Computed values

Formula & Case & Theory & Remark & Result \\
\hline
gas-phase reaction CH3NH2 → CH2NH + H2 & - & optB88-vdW//PBE0-D3(BJ) & not checked against measurements & ΔH_298K of reaction 97.1 kJ mol⁻¹ \\
gas-phase reaction Zr(NMe2)3(StBu) → Zr(NMe2)3(SH) + Me2C=CH2 & - & r2SCAN-D4//PBE0-D3(BJ) & not checked against measurements & ΔH_298K for the reaction 62.6 kJ mol⁻¹ \\
gas-phase reaction Al(CH3)ClF → AlClF + CH3 & - & r2SCAN+rVV10//PBE0-D3(BJ) & not checked against measurements & ΔH_298K of reaction 326.7 kJ mol⁻¹ \\
the gas-phase protolysis SnCl2 + CH3OH → Sn(CH3O)Cl + HCl & - & PW6B95-D3(BJ)//ωB97X-D3(BJ) & - & 298 K reaction enthalpy 52.9 kJ mol⁻¹ \\
gas-phase reaction CH3CHCH2 → CH2CHCH2 + H & - & optB88-vdW//PBE0-D3(BJ) & - & ΔH_298K of reaction 352.7 kJ mol⁻¹ \\
the gas-phase reaction ZrCl4 + NH3 → ZrCl3(NH2) + HCl & - & PBE0-D3(BJ) & not checked against measurements & ΔH_298K for the reaction 78.9 kJ mol⁻¹; molar reaction entropy Δ_rS_m at 298 K and 1 bar 31 J/(mol K) \\
gas-phase reaction InCl2(StBu) → InCl2(SH) + Me2C=CH2 & - & CCSD(T)//PBE0-D3(BJ) & not checked against measurements & ΔH_298K for the reaction 79.1 kJ mol⁻¹ \\
the gas-phase reaction WOBr3 → WBr3 + O & - & PBE0-D3(BJ) & not checked against measurements & ΔH_298K of reaction 655.8 kJ mol⁻¹; ΔrS at 298 K, 1 bar 129 J/(mol K) \\
gas-phase reaction SiH3N(C(CH3)(NCH(CH3)2))(CH(CH3)2) → SiHN(C(CH3)(NCH(CH3)2))(CH(CH3)2) + H2 & - & CCSD(T)//PBE0-D3(BJ) & not checked against measurements & ΔH_298K of reaction 104.2 kJ mol⁻¹ \\
the gas-phase abstraction WBr5 + SiH3 → WBr4 + SiH3Br & - & r2SCAN-D4//ωB97X-D3(BJ) & the same calculation in ωB97M-V missed its lab check on transition metals' reaction enthalpies; strong spin-orbit coupling is left out & 298 K reaction enthalpy -184.1 kJ mol⁻¹ \\
the gas-phase reaction MoCl5 + Si(CH3)(OSiH3)3 → Mo(CH3)Cl4 + SiCl(OSiH3)3 & second reactant: a molecular model of a methyl; surface modeled: a low-k organosilicate & PW6B95-D3(BJ)//ωB97X-D3(BJ) & not checked against measurements & 298 K reaction enthalpy -4.8 kJ mol⁻¹ \\
the gas-phase reaction HfCpCl3 + cyclo[OSiH2OSiH2OSiH2OSiH2] → Hf(OSiH2OSiH2OSiH2OSiH2Cl)CpCl2 & second reactant: a molecular model of a siloxane ring of four Si; surface modeled: silica & PW6B95-D3(BJ)//ωB97X-D3(BJ) & not checked against measurements & 298 K reaction enthalpy -6.2 kJ mol⁻¹ \\
gas-phase reaction MoOF4 + Si(NH2)4 → Mo(NHSi(NH2)3)(OH)F4 & second reactant: a molecular model of an amino group; surface modeled: silicon nitride & PW6B95-D3(BJ)//ωB97X-D3(BJ) (ωB97X-V for some structures) & not checked against measurements; a species has a lower, rearranged form & 298 K reaction enthalpy 28.0 kJ mol⁻¹ \\
gas-phase reaction CHF3 → CF3 + H & - & PBE0-D3(BJ) & not checked against measurements & ΔH_298K of reaction 425.0 kJ mol⁻¹; ΔrS at 298 K, 1 bar 120 J/(mol K) \\
gas-phase reaction cyclo[C(CH(CH3)2)CH2CH2CH(CH3)CH2CH] → cyclo[C(CH(CH3)2)CHCH2CH(CH3)CHCH] + H2 & - & optB88-vdW//PBE0-D3(BJ) & not checked against measurements & ΔH_298K of reaction 97.5 kJ mol⁻¹ \\
gas-phase reaction EtCpH → cyclo[C(CHCH3)CHCHCHCH] + H2 & EtCpH: 1-ethylcyclopentadiene & rev-vdW-DF2//PBE0-D3(BJ) & not checked against measurements & ΔH_298K of reaction 86.6 kJ mol⁻¹ \\
gas-phase reaction Si(CH3)3(N(CH3)2) + cyclo[NHSiH2NHSiH2] → Si(CH3)3(cyclo[NSiH2NHSiH2]) + HN(CH3)2 & second reactant: a molecular model of a silazane ring of two Si; surface modeled: silicon nitride & CCSD(T)//ωB97X-D3(BJ) & not checked against measurements; a structure keeps a stray imaginary mode & 298 K reaction enthalpy -28.3 kJ mol⁻¹ \\
gas-phase reaction SbH2(SH) → SbH + H2S & - & ωB97M(2)//PBE0-D3(BJ) & not checked against measurements & ΔH_298K for the reaction 129.9 kJ mol⁻¹ \\
the gas-phase reaction cyclo[C(CH2CH3)(SiI3)CHCHCHCH] → cyclo[C(CH2CH3)(SiI2)CHCHCHCH] + I & - & RPBE//PBE0-D3(BJ) & not checked against measurements & ΔH_298K of reaction 228.4 kJ mol⁻¹ \\
gas-phase reaction SiH3OC(CF3)(CHC(CF3)(O)) → SiH3OC(CF3)(CHCO) + CF3 & - & ωB97M(2)//PBE0-D3(BJ) & not checked against measurements & ΔH_298K of reaction 349.4 kJ mol⁻¹ \\
the gas-phase ligand exchange SiCl4 + AlH(CH3)2 → SiHCl3 + Al(CH3)2Cl & - & PW6B95-D3(BJ)//ωB97X-D3(BJ) & not checked against measurements & 298 K reaction enthalpy -86.1 kJ mol⁻¹ \\
gas-phase reaction Ta(OMe)5 + SiH4 → TaH(OMe)4 + SiH3(OMe) & - & CCSD(T)//PBE0-D3(BJ) & not checked against measurements & ΔH_298K for the reaction 50.4 kJ mol⁻¹ \\
gas-phase reaction cyclo[CH(CH3)CH2CH2CH2CH2] → cyclo[CH(CH3)CH2CH2CHCH] + H2 & - & PBE0-D3(BJ) & not checked against measurements & ΔH_298K of reaction 127.5 kJ mol⁻¹; ΔrS at 298 K, 1 bar 123 J/(mol K) \\
the gas-phase reaction Sb(OtBu)3 + H2O → Sb(OH)(OtBu)2 + tBuOH & - & CCSD(T)//PBE0-D3(BJ) & not checked against measurements & ΔH_298K for the reaction 6.3 kJ mol⁻¹ \\